Computed values

When a Si substitutional on Ga in GaP (gallium phosphide) is calculated with DFT-HSE06, the d_NN(Si–P) at q = 0 is 2.28 Å and the Si dopant offset from the lattice site at q = 0 is 0.10 Å.